r2SCAN+D3(BJ) gives a 2D slab of Ga₂TeSe (bilayer, 180° twist, Se on top of Ga) an interlayer binding energy Eb of the two sheets of 0.249 J/m². PBEsol+D3 predicts that a sheet of Po2Bi2S (two layers, parallel, Po over S) has an interlayer binding energy Eb of the two sheets of 0.556 J/m². r2SCAN+D3(BJ) gives a 2D slab of SnHgSe₂ (bilayer, parallel stacking, Se over Sn) an interlayer binding energy Eb of the two sheets of 0.295 J/m². SevenNet-0+D3(BJ) (machine-learned potential) gives a 2D slab of GaTeSiAs (bilayer, 180° twist, Te on top of Si) an interlayer binding energy Eb of the two sheets of 0.321 J/m². r2SCAN+D3(BJ) predicts that a 2D slab of ZrSeHI (bilayer, parallel stacking, Se over Zr) has an interlayer binding energy Eb of the two sheets of 0.327 J/m². rVV10 gives a sheet of PbAt2 (two layers, turned 180°, At over At) an interlayer binding energy Eb of the two sheets of 0.176 J/m². MACE-MPA-0+D3(BJ) (machine-learned potential) predicts that a 2D slab of zinc metastannate (parallel bilayer, O-on-O stacking) has an interlayer binding energy Eb of the two sheets of 0.193 J/m². DFT-LDA gives a 2D slab of GaAlSeS (bilayer, 180° twist, Se on top of S) an interlayer binding energy Eb of the two sheets of 0.075 J/m². r2SCAN+rVV10 gives a sheet of Ca2In2S5 (two layers, parallel, S over In) an interlayer binding energy Eb of the two sheets of 0.264 J/m². rev-vdW-DF2 predicts that a 2D slab of TaNbCSe₂ (parallel bilayer, Se-on-Se stacking) has an interlayer binding energy Eb of the two sheets of 0.278 J/m². DFT-LDA predicts that a 2D slab of germanium phosphide (bilayer, parallel stacking, P over Ge) has an interlayer binding energy Eb of the two sheets of 0.237 J/m². r2SCAN+D3(BJ) predicts that a 2D slab of Te₂Se (bilayer, 180° twist, Te on top of Se) has an interlayer binding energy Eb of the two sheets of 0.204 J/m². MACE-MPA-0+D3(BJ) (machine-learned potential) predicts that a 2D slab of InGaSe₂ (double layer, 180° relative rotation, Se facing a hollow of the other layer) has an interlayer binding energy Eb of the two sheets of 0.303 J/m². rVV10 predicts that a sheet of Te2As2S (two layers, turned 180°, Te over S) has an interlayer binding energy Eb of the two sheets of 0.416 J/m². r2SCAN+rVV10 gives a 2D slab of GeSb₂Se₄ (bilayer, parallel stacking, Se above subsurface Se) an interlayer binding energy Eb of the two sheets of 0.312 J/m². r2SCAN+D3(BJ) gives a 2D slab of HfSSe (bilayer, 180° twist, Se on top of Hf) an interlayer binding energy Eb of the two sheets of 0.297 J/m².